| Crystal | Space group | Functional | Result |
|---|---|---|---|
| KYSnBr6 | P-31c | r2SCAN+rVV10 | 4p-projected electron count per Br site in the occupied bands 5.4; occupied Br 4p band centre relative to the VBM -2.06 eV |
| CaY2BiO6 | R3 | r²SCAN | 4d-projected electron count per Y site in the occupied bands 1.2; occupied Y 4d band centre relative to the VBM -3.13 eV; 6s-projected electron count per Bi site in the occupied bands 1.5; occupied Bi 6s band centre relative to the VBM -8.59 eV; 6p-projected electron count per Bi site in the occupied bands 1.2; occupied Bi 6p band centre relative to the VBM -4.26 eV |
| LiNdGe2 | Pnma | r²SCAN | 5d-projected electron count per Nd site in the occupied bands 2.2; band center ε_5d − E$_F$ of occupied Nd states -2.48 eV; 4s-projected electron count per Ge site in the occupied bands 1.4; band center ε_4s − E$_F$ of occupied Ge states -8.86 eV; 4p-projected electron count per Ge site in the occupied bands 3.0; band center ε_4p − E$_F$ of occupied Ge states -2.92 eV |
| orthorhombic GaRh$_4$Sb | Cmcm | r²SCAN | 4d-projected electron count per Rh site in the occupied bands 8.4; band center ε_4d − E$_F$ of occupied Rh states -2.64 eV; 4s-projected electron count per Ga site in the occupied bands 1.1; band center ε_4s − E$_F$ of occupied Ga states -7.40 eV; 4p-projected electron count per Ga site in the occupied bands 2.1; band center ε_4p − E$_F$ of occupied Ga states -4.07 eV |